Cu3NiF6 in C2/m by r²SCAN+U -> dNN(Cu–F) 1.84 angstrom, dNN(Ni–F) 1.96 angstrom
Sr3CrAs3 in Cmce by r²SCAN+rVV10 -> net magnetization 0.43 μB/atom
Ba₄PbS₅ in #79 by r²SCAN+rVV10 -> bulk modulus B 45 GPa
V₁₂PdSn₃ in #47 by DFT-r2SCAN -> net magnetization 0.00 μB/atom
YZrIn₂ in #123 by DFT-r2SCAN -> ε″ (interband, 0.5 eV) 33, ε″ (interband, 0.75 eV) 26, ε″ (interband, 1 eV) 17, ε″ (interband, 1.25 eV) 17, ε″ (interband, 1.5 eV) 15, ε″ (interband, 2 eV) 18
ScMgCo in #63 by DFT-r2SCAN -> net magnetization 0.26 μB/atom
Pd2S3 in Pmmn by r²SCAN+rVV10 (remark: elastically unstable) -> 44 component of the elastic stiffness tensor in Voigt notation 5.4 GPa, 55 component of the elastic stiffness tensor in Voigt notation -1.6 GPa, 66 component of the elastic stiffness tensor in Voigt notation 42.3 GPa
SbAsS₃ in #62 by r²SCAN+rVV10 -> electron effective mass mn* (density of states) 0.47 mₑ, conduction-band effective DOS at 300 K 8.1e+18 cm^-3, spacing of the two lowest CBs 0.02 eV, valence-band hole effective mass 1.0 mₑ, valence-band density-of-states effective mass 2.4 mₑ, effective density of states at the valence band edge at 300 K 9.2e+19 cm^-3
CrNiRuRh in #47 by DFT-r2SCAN -> mean Bader charge on chromium atoms 0.91 e, mean Bader charge on nickel atoms -0.10 e, mean Bader charge on ruthenium atoms -0.24 e, mean Bader charge on rhodium atoms -0.57 e
MoFeP in #189 by DFT-r2SCAN -> dNN(Fe–P) 2.22 angstrom, dNN(Mo–P) 2.43 angstrom
LaY₅Ag₄ in #123 by DFT-r2SCAN -> ε″ (interband, 0.5 eV) 83, ε″ (interband, 0.75 eV) 59, ε″ (interband, 1 eV) 29, ε″ (interband, 1.25 eV) 19, ε″ (interband, 1.5 eV) 14, ε″ (interband, 2 eV) 11
EuNpN₃ in #74 by DFT-r2SCAN -> ΔHf -1.24 eV/atom